Computed values

According to r2SCAN+rVV10, the (110) facet of Pb6S5Te (space group P2/m, #10) (3.7 Å film) has a surface energy of 0.59 J/m2.